First-principles data

We ran r²SCAN on the (10-10) surface of CoMn (space group #164) (film thickness 4.2 Å) and found that its total magnetic moment per atom is 2.84 μ_B/atom.